DFT results

## initially bare Al(111), then modified (added F: 7.3 per nm²), recoil ejection of AlF from the surface, kick along the outward normal to the group AlF as a whole with ligands that it shared with its neighbours, which has 7 Al-Al and 1 F-Al bonds to the surface and whose Al lies 4.69 Å below the highest atom, 0.83 nm² cell at 0 K, one trajectory after a recoil of 5.364 eV
r²SCAN molecular dynamics results
mag. moment on the AlF (atomic spheres, 126.13 fs): 0.00 μB
mag. moment on the AlF (atomic spheres, 168.63 fs): 0.00 μB
mag. moment on the AlF (atomic spheres, 224.2 fs): 0.00 μB
mag. moment on the AlF (atomic spheres, 289.58 fs): 0.00 μB
mag. moment on the AlF (atomic spheres, 358.23 fs): 0.00 μB